DFT results

Tutton salt Tl2Zn(SO4)2·6H2O was studied in r2SCAN, where its energy separation between the two highest valence bands equals 0.00 eV.